Computed values

cubic LaCu4In intermetallic in F-43m, barium dopant on a lanthanum site, on 1 of 4 sublattice sites by r2SCAN => calculated E_gap (HOMO-LUMO) 0.000 eV
monazite-type LaVO4, indium dopant on a vanadium site, doped with 25% indium by r2SCAN => calculated E_gap (HOMO-LUMO) 1.175 eV